First-principles data

adsorbed Si atom on the Si termination of C54 TiSi2(111), top atoms shifted to the lowest form found in the cut's own cell, with a the shortest axis and c the longest by RPBE (remark: the same calculation in r2SCAN missed its lab check on pure metals' adatoms; a lower path may exist; the path runs obliquely to this direction) -> diffusion barrier Em along [-110] 0.60 eV, E_f + Em, diffusion ∥ [-110], stoichiometric, 300 °C 1.20 eV, barrier height for migration crosswise to [-110] 0.67 eV, activation energy Q for diffusion transverse to [-110], formation plus migration, at exact stoichiometry and 300 °C 1.26 eV
wurtzite AlN containing 50 at.% lutetium relative to total cations, 0 GPa, one Al24Lu24N48 quasirandom supercell, spatially uniform +P to −P switching through P6_3/mmc by r²SCAN (remark: not checked against measurements) -> transition-state energy for polarization switching, relative to the initial polar state 116.8 meV per formula unit, energy of the switched state relative to the initial state, with the dopant sites unchanged 6.1 meV per formula unit, spontaneous polarization Ps (half the switched charge along c) 91.5 μC/cm2
bare RuAl(110), Si atom (in H4NSi3; bonded to 2 H and N, and to Ru of the surface) of reacted trisilylamine (split into H4NSi3 (on Al and Ru) and 5 × H (on Ru)), coverage 1.00 per nm² by RPBE ΔSCF on r2SCAN+rVV10 geometries (remark: its lab check passed, but had no case like this; other products may be lower) -> Si 2p3/2 core-level binding energy relative to EF (calibrated against one experimental peak) 99.40 eV
the reaction MoO2Cl2(g) + 3 H2(g) → Mo(s) + 2 HCl(g) + 2 H2O(g) by ωB97M-V with measured sublimation enthalpies (remark: this method missed its lab check) -> 298 K reaction enthalpy -1.22 eV